RPBE run on ZrAl (Cmcm), point defect Al_i (remark: not checked against measurements) finished: effective formation energy (stoichiometric crystal at 300 °C) = 2.52 eV
r2SCAN ΔSCF run on alpha-quartz silicon dioxide (P3221), F_O–Zr_Si, charge -1, atom: O with 1 Si at 1.60 Å and 1 Zr at 1.96 Å, 2.0 Å from the defect (remark: such values missed their lab check) finished: core-level O 1s binding-energy shift (relative to the perfect crystal) = -2.18 eV, initial-state part of the O 1s shift (relative to the perfect crystal) = -1.49 eV, final-state (screening) part of the O 1s shift (relative to the perfect crystal) = -0.69 eV
HSE run on zinc-blende SiGe (F-43m), vacancy of Si, an ordered alloy, net spin 2 μB at charge 0 and 3 μB at charge -1, in a metastable form at charge 0 (remark: the spin is unsure; such values missed their lab check) finished: emission width at 0 K (electron capture at charge 0) = 0.10 eV, emission width at 0 K (hole capture at charge -1) = 0.05 eV
r2SCAN+rVV10 run on Pca2_1 ZrO2 (011) slab in vacuum (8 cation layers), polar axis along c, 1 H2O adsorbed on each surface and 1 H⁺ transferred from the positive to the negative surface per 38 Å² cell (remark: not checked against measurements) finished: effective coordination number in cation layer 1 (counted from the polarization's positive face) = 5.6, effective coordination number in cation layer 2 (counted from the polarization's positive face) = 6.5, effective coordination number in cation layer 3 (counted from the polarization's positive face) = 6.8, effective coordination number in cation layer 4 (counted from the polarization's positive face) = 6.7, effective coordination number in cation layer 5 (counted from the polarization's positive face) = 6.7, effective coordination number in cation layer 6 (counted from the polarization's positive face) = 6.7
HSE06+rVV10 on r2SCAN+rVV10 geometries run on one Au atom on free-standing monolayer 1T-PtSe2 with one Se vacancy in the upper face, where it lands from above, in a periodic sheet of 47 atoms finished: highest filled level relative to the vacuum (on the atom's side) = -4.98 eV, lowest empty level relative to the vacuum (on the atom's side) = -4.34 eV
LAK on r2SCAN geometries run on low-density amorphous InGaZnO4 (4.75 g/cm³), Ga atom (bonded to 4 O; 3.48 Å from the defect) at interstitial H (charge +1; as a hydroxyl; nearest metals Zn at 2.4 Å, Ga at 2.5 Å, Zn at 2.7 Å, Zn at 3.3 Å and Zn at 3.3 Å) (remark: such values missed their lab check; a learned potential made the glass; includes a lasting rearrangement of the glass) finished: quadrupole coupling C_Q of ⁷¹Ga = -22.9 MHz
PBE0-D3(BJ)//ωB97X-D3(BJ) run on the gas-phase dissociative ionization e⁻ + MoMeCl4 → MoMeCl3⁺ + Cl + 2 e⁻ (remark: not checked against measurements) finished: thermochemical threshold energy at 0 K = 10.52 eV
PBEsol+SOC + Landauer transport run on (11-23) twin boundary in WC-type WC (remark: the same calculation in r2SCAN missed its lab check on pure metals' clean boundaries) finished: specific resistance = 9.06 fΩ m², mean electron reflection probability = 70.6 %, Landauer conductance per area = 0.07794 ×10¹⁵ S/m²
rev-vdW-DF2 run on Ru(CH2CHCHCH2)(CO)3 adsorbed on Ru(0001) (remark: this method missed its lab check on binding energies) finished: harmonic free energy of adsorption at 10 Pa (200 °C) = -2.80 eV, harmonic free energy of adsorption at 10 Pa (300 °C) = -2.49 eV, harmonic free energy of adsorption at 10 Pa (400 °C) = -2.17 eV
r2SCAN-D4//ωB97X-D3(BJ) run on gas-phase ion-pair dissociation e⁻ + CHF=CF → C2HF⁺ + F⁻ + e⁻, parent molecule: 1,2-difluorovinyl radical (remark: not checked against measurements) finished: thermochemical threshold energy at 0 K = 10.27 eV
PBEsol on r2SCAN+rVV10 geometries run on ferroelectric t-BaTiO3(001) (P4mm) between (001)-oriented platinum plates with no voltage across them, 21 cation planes thick, ending in TiO2, fcc Pt strained to fit the film, abrupt single-domain model (remark: the same calculation in r2SCAN+rVV10 missed its lab check; carriers spilled into the film in r2SCAN+rVV10, so barriers and fields reflect a pinned band edge, not the interface; includes any change in the interface's bonding) finished: change in the electron barrier on polarization switching (pointing away from the electrode minus toward it) = 0.52 eV
scalar-relativistic r2SCAN run on isolated K⁰–Zn⁰ atom pair, lowest electronic state identified finished: energy of the next electron configuration found above the lowest (2.6 Å apart) = 0.25 eV, energy of the next electron configuration found above the lowest (2.8 Å apart) = 0.42 eV, energy of the next electron configuration found above the lowest (3 Å apart) = 0.57 eV, energy of the next electron configuration found above the lowest (3.25 Å apart) = 0.73 eV
HSE run on 4H-carborundum (P63mc), O_C–V_Si, 4H polytype, charge 0, spin 1, on the hexagonal site of C and the quasi-cubic site of Si, about Cs symmetry, nucleus: Si with 4 C at 1.82 to 1.90 Å, 1.82 Å from the atom with the most spin, mean of 2 alike, the lower in isotropic coupling's size of 2 such (remark: the isotropic part lacks core polarization) finished: isotropic ²⁹Si hyperfine coupling a = 12.4 MHz, axial ²⁹Si hyperfine coupling b (A∥ = a + 2b) = -0.39 MHz
harmonic transition-state theory on optB88-vdW//rev-vdW-DF2 run on surface reaction cyclo[C(CH2CH3)(O)CHCHCHCH](ads) → cyclo[C(CH2CH3)(O)CHCCHCH](ads) + H(ads) on Ir(211) (remark: the same calculation in rev-vdW-DF2 missed its lab check on barriers) finished: log10 of the forward rate constant in s⁻¹ (200 °C) = 3.3, log10 of the forward rate constant in s⁻¹ (300 °C) = 5.0, log10 of the forward rate constant in s⁻¹ (400 °C) = 6.2, log10 of the backward rate constant in s⁻¹ (300 °C, per site at unit coverages) = 8.0
HSE06 on r2SCAN geometries run on amorphous In-Ga-Zn oxide (In:Ga:Zn = 1:1:2), In atom (neighbours O at 2.14, 2.22, 2.27, 2.37 and 2.45 Å; H at 1.81 Å; nearest metal Zn at 3.09 Å; 1.81 Å from the defect) at an O vacancy holding one H (charge -1; as H on metal; the missing O was bonded to 2 In and 2 Zn; nearest metals Zn at 1.6 Å, In at 1.9 Å, Zn at 2.3 Å, In at 2.8 Å and Zn at 3.5 Å) (remark: such values missed their lab check, which had only other elements; a learned potential made the glass; metals trap two of the electrons, and in HSE06 such forms are almost never as stable as charge +1) finished: quadrupole coupling C_Q of ¹¹⁵In = -336 MHz, field-gradient asymmetry η = 0.84
LAK on r2SCAN geometries run on a-GaZnO (Ga:Zn = 1:5), O atom (bonded to 3 Zn; 3.86 Å from the defect) at an O vacancy (charge +2; the missing O was bonded to 4 Zn; nearest metals Zn at 1.9 Å, Zn at 2.4 Å, Zn at 2.7 Å, Zn at 2.8 Å and Ga at 3.1 Å) (remark: such values missed their lab check; a learned potential made the glass; includes a lasting rearrangement of the glass) finished: quadrupole coupling C_Q of ¹⁷O = 4.71 MHz